Calculated properties

[r²SCAN+U] Mg₄W₃O₁₄ [C2/c]: bulk modulus = 133 GPa
[r2SCAN meta-GGA] Sc₁₇Ti₄Ta₄C₂₁ [P1̄] (remark: the magnetic order is undecided): net moment = 0.1 μB/atom
[r2SCAN meta-GGA] AgPd₃S₄ [P2/m]: net moment = 0.0 μB/atom
[HSE06+D3] CuF₂ [Fmm2]: theoretical least direct gap = 5.17 eV, density = 4.63 g/cm³; vs experiment: CuF2 (P21/c): density = 4.85 g/cm³